amorphous HfO2 with 6.7 OH/nm², reaction [C5H7O2]* + Hf(OtBu)4 → OtBu* + [C5H7O2]Hf(OtBu)3* (Hf(OtBu)4 = tetrakis(tert-butoxo)hafnium) at a full inhibitor layer of acetylacetone (enol) (bound by Hacac + OH* → C5H7O2* + H2O; 3.3 per nm²), 1.19 nm² surface unit cell, gas-phase pressure of 10 Pa | transition-state theory on optB88-vdW//r2SCAN+rVV10 (remark: not checked against measurements; a higher saddle may lie on the way; a product has no bond to the surface, and might desorb; an unconfirmed saddle; crowded by its periodic images; one patch of a glass that a learned potential made; with estimated vibrations) | log10(net TOF / s⁻¹) at 150 °C, without competing reactions -33.7 | log10(net TOF / s⁻¹) at 250 °C, without competing reactions -28.8 | log10(net TOF / s⁻¹) at 350 °C, without competing reactions -25.5
cleavage of SiF2N(CH3)2* into N(CH3)2* and SiF2* on δ-Ni2Si(100) terminated by Ni (axis convention b < a < c) | harmonic transition-state theory on RPBE//rev-vdW-DF2 (remark: a lower minimum than the products' lies just after the saddle) | log10 of the backward rate constant in site⁻¹ s⁻¹ at 300 °C and unit coverages 9.2
gas-phase reaction InEt2(hmds) → InHEt(hmds) + C2H4, hmds: bis(trimethylsilyl)amido | transition-state theory on CCSD(T)//PBE0-D3(BJ) (remark: not checked against measurements) | log10 of the first-order rate coefficient at the high-pressure limit, in s⁻¹, at 200 °C -7.3 | log10 of the first-order rate coefficient at the high-pressure limit, in s⁻¹, at 300 °C -3.7 | log10 of the first-order rate coefficient at the high-pressure limit, in s⁻¹, at 400 °C -1.2
elementary step Ta(CH3O)(NH)(ad) → Ta(NH)(ad) + CH3O(ad) on ε-TaN(10-11) terminated by N atoms | r2SCAN+rVV10//rev-vdW-DF2 (remark: this method puts whole depositions too far uphill) | ΔE_rxn (species adsorbed separately) 0.21 eV
amorphous TiO2 with 4.1 OH/nm², tricarbonyl(trimethylenemethane)ruthenium adsorbed on a full inhibitor layer of acetic acid (bound by AcOH + OH* → C2H3O2* + H2O; 4.1 per nm²), less one molecule per cell,, 1.46 nm² surface unit cell | optB88-vdW//r2SCAN+rVV10 (remark: not checked against measurements; one patch of a glass that a learned potential made) | molecular adsorption energy (negative if bound) -0.98 eV
free pair of neutral indium and iridium atoms, lowest electronic state found, unrestricted calculation | scalar-relativistic r2SCAN | Nα − Nβ at R = 1.8 Å 2 | Nα − Nβ at R = 2 Å 2 | Nα − Nβ at R = 2.2 Å 2 | Nα − Nβ at R = 2.4 Å 2
amorphous Al2O3 with 7.2 OH groups/nm², surface O atom (bonded to 2 Al, and to Ti of the adsorbate; accepting an H bond from O; 2.4 Å below the adsorbate-free surface's top heavy atom) beside intact adsorbed TiCl4, adsorbed at an areal density of 0.90/nm² | r2SCAN on r2SCAN+rVV10 geometries (remark: one small patch, and a learned potential made the glass; the surface is metastable, as it has a lower form) | Q_Bader of O (ground state) -1.58 e | O Bader charge (core-hole state, incl. hole charge) -0.92 e
amorphous InGaZnO4 with 6.9 OH groups/nm², O atom (bonded to C; accepting an H bond from O) of intact adsorbed CO2, adsorbed at an areal density of 0.86/nm² | r2SCAN+rVV10 (remark: one small patch, and a learned potential made the glass; the surface is metastable, as it has a lower form; at best metastable, as a reacted form is lower; a bond of the surface opens) | length of the O–C bond 1.22 Å | H···A distance as acceptor A in O–H···A 1.78 Å | height h above the top non-H atom of the adsorbate-free slab 1.4 Å